{"compound": "CdSiN2", "space_group": "I-42d, tetragonal", "system": "at 15 GPa", "method": "DFT (LDA)", "theoretical smallest direct gap [eV]": 2.787}
{"compound": "wurtzite beryllium sulphide", "system": "at 3 GPa", "method": "SCAN+rVV10", "volume [Å³ per atom]": 13.9}
{"compound": "Ba3SrSi8 (barium strontium silicide)", "space_group": "R32, rhombohedral", "method": "PET-OMAD-S (machine-learned potential)", "shear modulus (Hill average) [GPa]": 32.77, "Young's modulus (Hill average) [GPa]": 81.56, "highest zone-centre vibration of the computed cell [cm⁻¹]": 379.2, "energy of mixing from BaSi2 and SrSi2 in the P4332 structure [meV/atom]": -0.281, "Poisson's ratio (Hill average)": 0.244, "longitudinal speed of sound in a polycrystal [km/s]": 4.845}
{"compound": "Ti2Nb2N3", "space_group": "I4/mmm", "method": "PET-OMat-S (machine-learned potential)", "remark": "without LO-TO splitting", "highest zone-center phonon frequency [cm⁻¹]": 629}